Compound & Symmetry & Theory & Spin magnetization [T] \\
\hline
Fe$_{5}$CoRh$_{2}$ & I4/mmm & r2SCAN + SOC & 2.19 \\